Simulation summary

compound  theory  remark  ΔE of reaction with adsorbates at infinite separation [eV]
loss of one Cl atom from adsorbed Al(CH3)2Cl to the Rh(100) surface, leaving Al(CH3)2* and Cl*  rev-vdW-DF2  this method puts whole depositions too far uphill  -0.24